Calculated properties

compound; symmetry; method; result
SnLa2CaO; P4/mmm; r²SCAN+rVV10; lowest plasmon 7.92 eV
Sn3Ni20B6; Fm-3m; r2SCAN; lowest plasmon 19.21 eV
Sr4Au3Zn; Pmm2; r2SCAN; lowest plasmon 7.67 eV
MgZn2-type Re2Y; -; r2SCAN; "lowest plasmon 9.78 eV; width of hyperbolic range 0.00 eV"
Y3Pd20P6; Fm-3m; r2SCAN; lowest plasmon 16.53 eV
Pb2Rh; I4/mcm; r2SCAN; "lowest plasmon 12.31 eV; width of hyperbolic range 0.00 eV"
Cu7Ag; Fm-3m; r2SCAN; lowest plasmon 9.52 eV
bismuth-IV; Cmce; r²SCAN+rVV10; "lowest plasmon 14.31 eV; width of hyperbolic range 0.00 eV"
Ni2YGe2; I4/mmm; r2SCAN; "lowest plasmon 16.13 eV; width of hyperbolic range 0.00 eV"
Nb7S8; P3m1; r2SCAN; "lowest plasmon 21.94 eV; width of hyperbolic range 0.00 eV"
AlCo5; Cmmm; r2SCAN; lowest plasmon 13.84 eV
TlNi2S2; I4/mmm; r2SCAN; "lowest plasmon 13.55 eV; width of hyperbolic range 0.00 eV"
V3CAs; Cmcm; r2SCAN; "lowest plasmon 21.65 eV; width of hyperbolic range 0.00 eV"
WTaHf; Imma; r2SCAN; "lowest plasmon 20.04 eV; width of hyperbolic range 0.00 eV"
Co5Fe4; I4/mmm; r2SCAN; "lowest plasmon 8.79 eV; plasmonic quality −ε1/ε2 at 633 nm 0.17"
Rh3MgC; Pm-3m; r2SCAN; lowest plasmon 14.04 eV